Simulation summary

Compound; Symmetry; Functional; Total (electronic + ionic) dielectric constant
Ba2P2TeO9; P-1; r2SCAN; 11.8
tetragonal CdZnSi2As4; I-4; r2SCAN; 13.3